| formula | symmetry | case | theory | remark | isotropic hyperfine coupling constant of ¹⁷⁷Hf [MHz] | ¹⁷⁷Hf dipolar HFC A$_{dip}$ (A∥ = A$_{iso}$ + 2A_dip) [MHz] |
|---|---|---|---|---|---|---|
| HfO2 | Pca21 | F on O's site next to F on O's site, charge +1, spin 1/2, on the O site with 3 Hf at a mean 2.10 Å and the O site with 3 Hf at a mean 2.10 Å, about C1 symmetry, nucleus: Hf with 7 O at 2.07 to 2.25 Å, 3.18 Å from the atom with the most spin | hybrid DFT (HSE06) | hardly checked against measurements for such a metal; this charge is never the stable one; the electron may be partly the host's own; the orbital term is left out, and may be large; the isotropic part lacks core polarization | -8.53 | 7.97 |